DFT results

r2SCAN ΔSCF run on ordered Hf0.5Zr0.5O2 (Pc, No. 7), Ag_Hf center, polar orthorhombic phase, Hf and Zr in alternate (001) planes, charge -1, atom: Ag with 6 O at 2.02 to 2.58 Å, part of the defect (remark: such values missed their lab check, which had only other elements) finished: initial-state Ag 3d binding-energy shift with respect to the Ag_Hf defect with charge -3 = 5.31 eV